r2SCAN meta-GGA predicts that Mg5Ga6O14 (magnesium gallium oxide) (space group Pmma) has a calculated Eg of 2.85 eV.

r2SCAN meta-GGA predicts that LiCa4InAs4 (lithium calcium indium arsenide) (space group P2_1) has a shear modulus μ of 29 GPa and an elastic modulus of 71 GPa.

r2SCAN meta-GGA predicts that the (111) facet of BaRe2Si2 (barium rhenium silicide) (space group Fddd) has a surface energy γ of 0.95 J m-2.

HSE06 hybrid DFT gives ordered BeTe0.8Se0.2 (space group I-4) a calculated Eg of 2.76 eV.

r2SCAN+rVV10 gives a (11-20)-oriented K6LiCoTa4O12F6 surface (space group P-3m1) (no spin) a surface energy γ of 0.99 J m-2.

HSE06 hybrid DFT predicts that AgMgF5 (space group Imma) has a calculated smallest direct band-gap energy Eg,dir of 3.49 eV.

HSE06 hybrid DFT predicts that Cs4HgZnP2 (cesium mercury zinc phosphide) (space group R-3m) has a formation energy per atom of -0.34 eV atom⁻¹.

r2SCAN meta-GGA predicts that TiWIr2Pt2Zn2 (space group P-4m2) has a compression modulus of 243 GPa.

r2SCAN+U gives CaFeF5 (calcium iron fluoride) (space group P2_1/c) a formation energy per atom of -3.32 eV atom⁻¹.

r2SCAN meta-GGA gives YCo2Ge (space group Pnma) a formation energy per atom of -0.30 eV atom⁻¹.

r2SCAN+rVV10 predicts that ordered ScTe0.8Se0.2 (space group I4/mmm) has a net magnetization of 0.00 μ_B/atom.

r2SCAN meta-GGA gives Mg4CdS5 (space group P3m1) a calculated Eg of 2.70 eV.